crystal & symmetry & system & method & result \\
\hline
Ag₂Ac & P6/mmm, no. 191 & - & r2SCAN & average Bader volume per Ac atom 27.7 Å3; average Bader volume per Ag atom 26.9 Å3 \\
Sn₃Ba₇N₂ & Cmmm, no. 65 & 119Sn Mössbauer spectrum & r2SCAN & average Mössbauer isomer shift (IS) referenced to CaSnO₃ or SnO₂ 2.06 mm/s \\
Y₄Sb₂AsS & P2/m, no. 10 & - & r2SCAN+rVV10 & yttrium 4d density of states at the Fermi energy per eV per yttrium atom 0.37; antimony 5s density of states at the Fermi energy per eV per antimony atom 0.002; antimony 5p density of states at the Fermi energy per eV per antimony atom 0.089; arsenic 4s density of states at the Fermi energy per eV per arsenic atom 0.003; arsenic 4p density of states at the Fermi energy per eV per arsenic atom 0.062; sulfur 3p density of states at the Fermi energy per eV per sulfur atom 0.043 \\
CaAuZn4 & Cmcm & - & r2SCAN & average Bader volume per Ca atom 13.7 Å3; average Bader volume per Au atom 24.9 Å3; average Bader volume per Zn atom 17.9 Å3 \\